Calculated properties

formula  symmetry  case  method  nearest-neighbor distance of Zn in bulk, q = -1 [Å]  Löwdin partial charge of Zn in the bulk for the -1 charge state [e]  Hirshfeld magnetic moment of Zn in the bulk in charge state -1 [Bohr magnetons]
cubic silicon (Si)  Fd-3m  Zn on Si's site at the Frank partial of interstitial type, Burgers vector 1/3⟨111⟩, line along ⟨110⟩, fault plane (111), core structure: 5/7 ring, with every atom fourfold, one defect per 15.4 Å of line  DFT-r2SCAN  2.34  1.25  0.12